Simulation summary

Crystal & Space group & System & Method & Remark & Result \\
\hline
MnBeZn2O4 & I-42m & on the lattice of MgBeZn2O4 & PBE0 & - & maximum local spin moment 4.220 μB \\
In2AgZn & Pm & - & BEEF-vdW & - & N(E) within ~0.2 eV of E$_F$ 0.379 states/eV per atom \\
SnGe5 & Cm & - & r²SCAN+rVV10+SOC & - & N(E) within ~0.4 eV of E$_F$ 0.053 states/eV per atom \\
ZnTlF3 & Pm-3m & - & r2SCAN & - & a 4.121 Å; crystallographic density D$_x$ 7.754 g/cc; average nearest-neighbour interatomic distance 2.231 Å; Zn–neighbour distance averaged over the 6 closest atoms 2.060 Å \\
Cu$_2$ZrP$_2$ & P$\bar{3}$m1, trigonal & - & MS2 & - & calculated bandgap energy 0.00 eV \\
8H-SiC & P63mc & +3% uniaxial strain along [0001] & GFN1-xTB (tight binding) & - & strain energy per atom 12.79 meV per atom; σ (uniaxial, tension positive) 11.98 GPa \\
HfZrTi$_2$Nb$_2$N$_6$ & Amm2, orthorhombic & - & r2SCAN & - & formation energy per atom -1.65 eV atom⁻¹ \\
In$_4$PN$_2$Sb & P$\bar{4}$m2, tetragonal & - & r2SCAN & - & average volume per atom 22.0 Å³ per atom \\
GaBNAs & P-6m2 & -3% biaxial strain in the (0001) plane & HSE06+D3 & - & calculated bandgap energy 0.47 eV \\
Lu6TaO12 & R-3 & - & HSE06 & - & formation energy per atom -3.42 eV atom⁻¹ \\
CaCu$_2$SiTe$_4$ & I$\bar{4}$2m, tetragonal & - & PBEsol & doubtful & direction-averaged optical dielectric constant 10.12; n$_{avg}$ (long-wavelength limit, mean over directions) 3.182 \\
wurtz-kesterite Ag$_2$ZnSiS$_4$ & - & ε$_{biax}$ = +3% in the (010) plane & PBEsol & - & lowest optical phonon frequency at Γ (imaginary shown as negative) 30.39 cm-1; direction-averaged optical dielectric constant 6.804; n$_{avg}$ (long-wavelength limit, mean over directions) 2.608 \\
inverse perovskite Ti$_3$InN & - & - & PBEsol & - & formation energy per atom -0.99 eV atom⁻¹ \\
ZnSiN2 & R3m & - & PET-OMat-S (machine-learned potential) & - & average volume per atom 10.8 Å³ per atom \\
Bi1 Na1 O6 Sc2 & R3, #146 & - & revPBE0+SOC & - & average volume per atom 12.9 Å³ per atom \\
BiSbTe$_2$I$_2$ & Pm, monoclinic & - & r²SCAN+D3(BJ) & - & lowest optical phonon frequency at Γ (imaginary shown as negative) 45.18 cm-1 \\